First-principles data

MgCu<sub>2</sub>SiSe<sub>3</sub>S in Cm | r2SCAN+rVV10 | shear modulus of elasticity 27 GPa | elastic modulus (E) 72 GPa
Gd2ZrO5 in Cmcm | r²SCAN | shear modulus of elasticity 44 GPa | elastic modulus (E) 120 GPa
AgHg2InSe4 in Cm | r²SCAN | shear modulus of elasticity 13 GPa | elastic modulus (E) 36 GPa
ordered Sn<sub>0.25</sub>Si<sub>0.75</sub> in Pm-3m | r²SCAN | shear modulus of elasticity 20 GPa | elastic modulus (E) 55 GPa
CuAl2-type NiTa<sub>2</sub> in I4/mcm | r²SCAN | shear modulus of elasticity 99 GPa | elastic modulus (E) 261 GPa
Al<sub>2</sub>NiMn in P4/mmm | r²SCAN | shear modulus of elasticity 77 GPa | elastic modulus (E) 188 GPa
Tl<sub>6</sub>Hg<sub>2</sub>Sb in P-62m | r²SCAN | shear modulus of elasticity 7 GPa | elastic modulus (E) 18 GPa
HgCu<sub>2</sub>SiSeS<sub>3</sub> in Cm | r2SCAN+rVV10 | shear modulus of elasticity 28 GPa | elastic modulus (E) 76 GPa
anti-CdI2-type Ti<sub>2</sub>O in P-3m1 | r2SCAN+D4 | shear modulus of elasticity 122 GPa | elastic modulus (E) 304 GPa
NbScGe in P4/nmm | r²SCAN | shear modulus of elasticity 45 GPa | elastic modulus (E) 120 GPa
TiScO in P4/nmm | PBEsol | shear modulus of elasticity 86 GPa | elastic modulus (E) 218 GPa
K2CrO3 in Cmc21 | r2SCAN+U | shear modulus of elasticity 15 GPa | elastic modulus (E) 41 GPa
ErCrO4 in I41/a | r2SCAN+U | shear modulus of elasticity 66 GPa | elastic modulus (E) 174 GPa
LiCa3Ni in Pnma | r²SCAN | shear modulus of elasticity 10 GPa | elastic modulus (E) 26 GPa
USr<sub>3</sub>O<sub>6</sub> in P2<sub>1</sub>/c | r²SCAN | shear modulus of elasticity 45 GPa | elastic modulus (E) 118 GPa
Hf<sub>2</sub>Ca<sub>3</sub>O<sub>7</sub> in Cmc2<sub>1</sub> | r²SCAN | shear modulus of elasticity 79 GPa | elastic modulus (E) 201 GPa
Li5Mg2Ag5 in C2/m | r²SCAN | shear modulus of elasticity 13 GPa | elastic modulus (E) 35 GPa
TaCuO<sub>3</sub>F in P-1 | r2SCAN+U | shear modulus of elasticity 46 GPa | elastic modulus (E) 120 GPa
AuZnRbS<sub>2</sub> in Cmme | r²SCAN | shear modulus of elasticity 9 GPa | elastic modulus (E) 24 GPa
Hf<sub>4</sub>SiC<sub>2</sub> in Cmcm | r²SCAN | shear modulus of elasticity 116 GPa | elastic modulus (E) 288 GPa
gamma-FeLiO<sub>2</sub> | r2SCAN+U | shear modulus of elasticity 90 GPa | elastic modulus (E) 223 GPa
ordered CdSe<sub>0.5</sub>S<sub>0.5</sub> in P3m1 | r²SCAN | shear modulus of elasticity 16 GPa | elastic modulus (E) 43 GPa
Ga<sub>4</sub>Tb<sub>3</sub>Pr<sub>2</sub> in P2<sub>1</sub>/c | r2SCAN+rVV10 | shear modulus of elasticity 34 GPa | elastic modulus (E) 86 GPa
Ta2MoB2 in P4/mbm | r²SCAN | shear modulus of elasticity 217 GPa | elastic modulus (E) 522 GPa
Ir<sub>5</sub>CoMg<sub>2</sub>B<sub>2</sub> in P4/mbm | r²SCAN | shear modulus of elasticity 105 GPa | elastic modulus (E) 275 GPa
inverse Heusler Fe2CoSi in F-43m | r²SCAN | shear modulus of elasticity 112 GPa | elastic modulus (E) 287 GPa
GaMg<sub>2</sub>AgTe<sub>4</sub> in I-42m | r²SCAN | shear modulus of elasticity 15 GPa | elastic modulus (E) 40 GPa
MnBO<sub>3</sub> in C2/c | r²SCAN | shear modulus of elasticity 80 GPa | elastic modulus (E) 206 GPa
CrCaP<sub>2</sub>O<sub>7</sub> in P-1 | r2SCAN+U | shear modulus of elasticity 37 GPa | elastic modulus (E) 93 GPa
Al<sub>3</sub>Sr<sub>2</sub>Ge in P-6m2 | r²SCAN | shear modulus of elasticity 32 GPa | elastic modulus (E) 78 GPa
Pb<sub>5</sub>Se<sub>6</sub> in C2/m | r2SCAN+rVV10 | shear modulus of elasticity 16 GPa | elastic modulus (E) 42 GPa
GaPt<sub>2</sub>Sb in P-6m2 | r2SCAN+rVV10 | shear modulus of elasticity 47 GPa | elastic modulus (E) 129 GPa